Simulation summary

Calculations on EuAsO2I (P21/m) with r2SCAN yield a m(Eu) of 6.73 Bohr magnetons.
Calculations on UFrSe2 (#194) with r2SCAN+rVV10 yield a m(U) of 2.66 Bohr magnetons and a m(Se) of -0.04 Bohr magnetons.
Calculations on Pt3Pd2Ni3 (#12) with r2SCAN yield a m(Pd) of 0.27 Bohr magnetons.
With r2SCAN, we obtain for Zn5Co4 (#139) a m(Co) of 1.70 Bohr magnetons.
Calculations on GaPd6Fe (#123) with r2SCAN yield a m(Fe) of 3.58 Bohr magnetons.
With r2SCAN, we obtain for AmBS3 (Pna21) a m(Am) of 5.96 Bohr magnetons.
Calculations on PtMn2BiO8 (#65) with r2SCAN+U yield a m(Mn) of 3.06 Bohr magnetons and a m(Pt) of 0.05 Bohr magnetons.
With r2SCAN, we obtain for GaZn2Mn (#123) a m(Mn) of 3.42 Bohr magnetons, a m(Zn) of -0.07 Bohr magnetons and a m(Ga) of -0.11 Bohr magnetons.